Simulation summary

Sn2GeSi in P-4m2
functional: PBE+D3
incompressibility: 52 GPa